First-principles data

| Formula | Case | Method | Remark | Hf 4f binding-energy shift from gaseous HfF₄ (Fermi-level reference for the solid, vacuum-level reference for the gas) [eV] |
|---|---|---|---|---|
| monoclinic HfO₂(001) slab contacted on both sides by TiN(111) | Hf atom (bonded to 5 O at 2.05 to 2.22 Å; 2.1 Å from the defect's centre; 2.8 Å into the monoclinic HfO2(001) from the electrode's outer plane) at an O vacancy (4.5 Å into the monoclinic HfO2(001) from the electrode's outer plane) in a stack | r2SCAN ΔSCF | atoms' shifts narrowly missed their lab check; one small model of the interface; a final state screened by an electron from the metal, up to 1 eV under the poorly screened one; the oxide's binding energies are probably too high | -9.06 |